| compound | symmetry | system | functional | remark | E_form [eV] |
|---|---|---|---|---|---|
| Ag2CuSn | P4/mmm | neutral Cu vacancy, 32-atom cell, from the pure elements | optB88-vdW | doubtful: it includes the strain energy of another functional's geometry | -0.1 |
| Zn₃Al₂S₅Se | R3 | neutral antisite aluminum on the zinc sublattice (Al_Zn), 33-atom cell, μi = μi(pure element) | GGA-PBEsol | - | 1.2 |
| V₄ZnC₂S | P-6m2 | neutral antisite carbon on the sulfur sublattice (C_S), 32-atom cell, μi = μi(pure element) | LDA | doubtful: it includes the strain energy of another functional's geometry | 2.2 |
| Sb₄SeTe₅ | - | neutral antisite antimony on the tellurium sublattice (Sb_Te) (site 1 of 3) in a sheet, 20-atom cell, μi = μi(pure element) | GGA-PBEsol | - | 0.9 |
| Ti₂CrCN₂ | I4mm | neutral interstitial nitrogen (Nᵢ), 30-atom cell, μi = μi(pure element) | HSE | not the ground state; doubtful: it includes the strain energy of another functional's geometry | 3.5 |
| TaNbCN | P3m1 | neutral C vacancy (site 3 of 3), 48-atom cell, from the pure elements | GGA-PBEsol | - | 1.2 |
| La₂Pd₃Ge₅ | C2/c | neutral vacant germanium site (Va_Ge) (site 1 of 3), 40-atom cell, μi = μi(pure element) | PET-MAD-S 1.6 (machine-learned potential) | - | 1.1 |
| GeBi2Sb2Te7 | P-3m1 | neutral Te interstitial, 36-atom cell, from the pure elements | HSE | doubtful: it includes the strain energy of another functional's geometry | 1.4 |
| chalcopyrite GaAlAs₂ | - | neutral antisite gallium on the arsenic sublattice (Ga_As), 40-atom cell, μi = μi(pure element) | LDA | doubtful: it includes the strain energy of another functional's geometry | 2.6 |
| La₆Ge₂AsTe₃ | P-1 | neutral vacant tellurium site (Va_Te) (site 2 of 2), 36-atom cell, μi = μi(pure element) | r²SCAN | - | 4.5 |
| InBi | I4/m | neutral In-on-Bi antisite, 24-atom cell, In-rich | r²SCAN | doubtful | 0.1 |
| Ta3V8Au | P3m1 | neutral Ta vacancy (next to 4 Ta and 12 V), 36-atom cell, from the pure elements | r²SCAN | - | 6.0 |
| Sc₃Au₂CuZn₃ | P31m | neutral vacant gold site (Va_Au), 27-atom cell, μi = μi(pure element) | PET-MAD-S 1.6 (machine-learned potential) | doubtful: it relaxed to a cell whose proportions differ from the given one's by over 8% | 2.1 |
| Sr₂Pt₃Sn | R-3m | neutral hydrogen at an interstitial site (Hᵢ), 24-atom cell, μi = μi(pure element) | MACE-MPA-0 (machine-learned potential) | - | 0.0 |
| CaLu₂Po₄ | P2/m | neutral vacant polonium site (Va_Po) (5-fold site), 28-atom cell, μi = μi(pure element) | AM05 | doubtful: it includes the strain energy of another functional's geometry | 3.5 |
| MgZn₂S₃ | Cmc2₁ | neutral vacant zinc site (Va_Zn), 48-atom cell, μi = μi(pure element) | MACE-MPA-0+D3(BJ) (machine-learned potential) | - | 3.7 |
| In₄Al₂N₅As | Cm | neutral antisite indium on the aluminum sublattice (In_Al) (3-fold site), 36-atom cell, μi = μi(pure element) | MACE-MPA-0 (machine-learned potential) | - | 2.4 |
| Ga₂TeS | Cm | neutral vacant gallium site (Va_Ga) (site 1 of 6), 36-atom cell, μi = μi(pure element) | HSE06+D3(BJ) | doubtful: it includes the strain energy of another functional's geometry | 3.1 |
| AgCu₇ | P2/m | neutral vacant silver site (Va_Ag), supercell of 32 atoms, under copper-rich conditions | HSE | doubtful: it includes the strain energy of another functional's geometry | 0.7 |
| YTaO₄ | Pmn2₁ | neutral vacant oxygen site (Va_O) (3-fold site), 24-atom cell, μi = μi(pure element) | r²SCAN | - | 6.5 |
| PtCu₃Al | R3m | neutral vacant copper site (Va_Cu) (next to 3 Al and 9 Cu), 35-atom cell, μi = μi(pure element) | r²SCAN-L | doubtful: it includes the strain energy of another functional's geometry | 1.0 |
| Pd₈Si₂P | P-1 | neutral carbon at an interstitial site (Cᵢ), 33-atom cell, μi = μi(pure element) | r²SCAN-L | doubtful: it includes the strain energy of another functional's geometry | 2.8 |
| MgAuP | P3m1 | neutral Mg-on-Au antisite (3-fold site), 24-atom cell, from the pure elements | PBEsol+D3(BJ) | doubtful: it includes the strain energy of another functional's geometry | -0.7 |
| Hf₃Rh₃Ni₂B | P-62m | neutral antisite boron on the nickel sublattice (B_Ni), 27-atom cell, μi = μi(pure element) | r²SCAN | - | 0.7 |
| HfCoSn | P-62c | neutral antisite cobalt on the hafnium sublattice (Co_Hf), 36-atom cell, μi = μi(pure element) | GGA-PBEsol | - | 2.9 |
| La₃RhAl₃Ge₂ | P31m | neutral nitrogen at an interstitial site (Nᵢ), 27-atom cell, μi = μi(pure element) | BEEF-vdW | doubtful: it includes the strain energy of another functional's geometry | -0.5 |
| TaVMn₂Ir₂Al₂ | P-4m2 | neutral antisite aluminum on the manganese sublattice (Al_Mn), 32-atom cell, μi = μi(pure element) | PET-OMat-S (machine-learned potential) | - | 1.0 |
| Ga₅AlP₄Sb₂ | Pmm2 | neutral vacant aluminum site (Va_Al), 48-atom cell, μi = μi(pure element) | vdW-DF3-opt2 | doubtful: it includes the strain energy of another functional's geometry | 4.0 |
| stillwellite-type BaBAsO₅ | - | neutral interstitial boron (Bᵢ), 24-atom cell, μi = μi(pure element) | GGA-PBEsol | - | -0.1 |
| Ag₅Al | P4/mmm | neutral vacant aluminum site (Va_Al), supercell of 24 atoms, under silver-rich conditions | PET-OMat-S (machine-learned potential) | - | 0.4 |
| CdHgZnS₃ | Pmm2 | neutral hydrogen at an interstitial site (Hᵢ), 24-atom cell, μi = μi(pure element) | r²SCAN | - | 1.6 |
| LiTaIrAl | F-43m | neutral vacant iridium site (Va_Ir), 32-atom cell, μi = μi(pure element) | r²SCAN+rVV10 | - | 6.5 |